Simulation summary

At the DD-RSH-CAM level, Sr on Zn's site in Zn4SeS3 in P-43m (an ordered alloy) shows a minimum Sr–S interatomic distance in charge state +2 of 2.74 Å, an off-centre displacement of the Sr atom at charge +2 of 1.52 Å, a minimum Sr–S interatomic distance in charge state 0 of 2.71 Å and an off-centre displacement of the Sr atom at charge 0 of 0.18 Å.